Computed values

Q: What does HSE06 hybrid DFT give for a Ge dangling-bond defect (three Si nearest neighbors) near the interface of SiO2 with (001)-oriented relaxed Si0.75Ge0.25 (0.5 Å into the Si0.75Ge0.25 from interface 2, total charge 0, reaction: Ge-H → bare Ge + H in a nearby bond) (remark: one path at one site in one model; the products have a lower arrangement; this method missed its lab check)?
A: The reaction energy (final less initial state) is 2.03 eV.

Q: What does r2SCAN meta-GGA give for a C DB with three Si nearest neighbours near the interface of SiO2/4H-SiC, polar faces (0.8 Å into the 4H-SiC from interface 2, the C face, (000-1), of 4H-SiC against SiO2, total charge 0, reaction: C-F → bare C + F in a nearby bond) (remark: one path at one site in one model; the products have a lower arrangement; not checked against measurements)?
A: The reaction energy (final less initial state) is 4.43 eV.

Task: estimate the r2SCAN meta-GGA result for a regular Si-Si bond near the interface of SiO2 on Si(001) (model 3) (1.6 Å into the Si from interface 1, total charge 0, reaction: Si-Si + H2S → Si-SH + H-Si) (remark: one path at one site in one model; an end point may not be fully relaxed; the products have a lower arrangement; not checked against measurements).
Answer: reaction energy (final less initial state) 1.06 eV

Q: What does HSE06 hybrid DFT give for a regular Si-O bond near the interface of Si4O5N2 on Si(001) (1.4 Å into the amorphous Si4O5N2 from interface 1, total charge 0, reaction: among the atoms of Si-O + H2O, a step that breaks O-H and forms Si-O and O-H) (remark: one path at one site in one model; an end point may not be fully relaxed; not checked against measurements)?
A: The reaction energy (final less initial state) is 0.92 eV.

Task: estimate the HISS result for oxygen vacancy near the Al2O3/Al0.25Ga0.75N(0001) interface (1.7 Å into the amorphous Al2O3 from interface 2, the N face, (000-1), of Al0.25Ga0.75N against Al2O3, total charge +1, reaction: H in the O vacancy → the vacancy + H on a nearby anion) (remark: one path at one site in one model; the products have a lower arrangement; not checked against measurements).
Answer: reaction energy (final less initial state) 2.68 eV

Q: What does HISS give for a normal Si–O bond near the interface of SiO2 with the polar faces of GaN (1.3 Å into the amorphous SiO2 from interface 1, the Ga face, (0001), of GaN against SiO2, total charge 0, reaction: among the atoms of Si-O + HCl, a step that breaks O-H and forms O-H) (remark: one path at one site in one model; not checked against measurements)?
A: The reaction energy (final less initial state) is -0.25 eV.

Task: estimate the r2SCAN meta-GGA result for a Ge dangling bond (backed by three Ge) near the interface of HfO2 on Ge(001) (0.6 Å into the Ge from interface 1, the upper (001) face of Ge against HfO2, total charge 0, reaction: Ge-H → bare Ge + H in a nearby bond) (remark: one path at one site in one model; not checked against measurements).
Answer: reaction energy (final less initial state) 1.14 eV

Q: What does RPBE give for a regular Si-O bond near the interface of HfO2/SiO2 on Si0.75Ge0.25(001) strained to Si (1.7 Å into the amorphous SiO2 from interface 1, the upper (001) face of Si0.75Ge0.25 against SiO2, total charge 0, reaction: among the atoms of Si-O + H2, a step that breaks Hf-H and H-H and forms O-H and Si-H) (remark: one path at one site in one model; not checked against measurements)?
A: The reaction energy (final less initial state) is 2.01 eV.

Q: What does r2SCAN meta-GGA give for a regular Si-O bond near the interface of HfO2/SiO2 on the Si(110) surface (1.0 Å into the amorphous SiO2 from interface 1, the upper (110) face of Si against SiO2, total charge 0, reaction: among the atoms of Si-O + H2, a step that breaks H-H and forms O-H and Si-H) (remark: one path at one site in one model; may include a change elsewhere in the stack; the reactants have a lower arrangement; not checked against measurements)?
A: The reaction energy (final less initial state) is 0.96 eV.

Task: estimate the RPBE result for an intact Al–O bond close to the Al2O3/In0.5Ga0.5As(001) interface with cation termination (1.3 Å into the amorphous Al2O3 from interface 1, the upper cation-terminated (001) face of In0.5Ga0.5As against Al2O3, total charge 0, reaction: among the atoms of Al-O + HCl, a step that breaks In-Cl, O-Al, Al-O and O-H and forms As-In, O-H, Al-O and Al-Cl) (remark: one path at one site in one model; an end point may not be fully relaxed; the path dips below its end; not checked against measurements).
Answer: reaction energy (final less initial state) 1.62 eV

Q: What does r2SCAN meta-GGA give for germanium dangling bond with two Ge neighbors and one O neighbor, near the interface between Ge(001) and GeO2 (0.9 Å into the Ge from interface 1, total charge 0, reaction: among the atoms of Ge-Cl + H2O, a step that breaks Ge-Cl and O-H and forms Ge-O, Ge-Cl, Ge-O and O-H) (remark: one path at one site in one model; may include a change elsewhere in the stack; not checked against measurements)?
A: The reaction energy (final less initial state) is -0.18 eV.

Task: estimate the RPBE result for a dangling bond of Si3≡Si• type near the Si(001)/HfO2 interface (0.7 Å into the Si from interface 2, the lower (001) face of Si against HfO2, total charge 0, reaction: Si-H + H2O → Si-OH + H2) (remark: one path at one site in one model; an end point may not be fully relaxed; the path dips below its end; not checked against measurements).
Answer: reaction energy (final less initial state) -0.79 eV

Q: What does HSE06 hybrid DFT give for a near-interface As dangling bond with two As-Ga back bonds in Al2O3/As-terminated GaAs(001) (0.7 Å into the GaAs from interface 1, the upper As-terminated (001) face of GaAs against Al2O3, total charge 0, reaction: among the atoms of As-H + HF, a step that breaks As-H and F-H and forms As-As and H-H) (remark: one path at one site in one model; the start was held apart, and is no minimum; not checked against measurements)?
A: The reaction energy (final less initial state) is -1.35 eV.

Task: estimate the RPBE result for a near-interface Ga dangling bond with three N back-bonds at SiO2 on both polar faces of Al0.25Ga0.75N (0.6 Å into the Al0.25Ga0.75N from interface 1, the metal face, (0001), of Al0.25Ga0.75N against SiO2, total charge 0, reaction: among the atoms of Ga• + H2S, a step that breaks Ga-O and S-H and forms Al-S, Ga-O and O-H) (remark: one path at one site in one model; not checked against measurements).
Answer: reaction energy (final less initial state) -0.33 eV

Task: estimate the RPBE result for a Ga dangling bond back-bonded to three N atoms near the Al2SiO5/GaN(0001) interface (0.9 Å into the GaN from interface 1, the Ga face, (0001), of GaN against Al2SiO5, total charge 0, reaction: among the atoms of Ga• + H2, a step that breaks H-H and forms Ga-H) (remark: one path at one site in one model; the end was held apart, and is no minimum; not checked against measurements).
Answer: reaction energy (final less initial state) 0.49 eV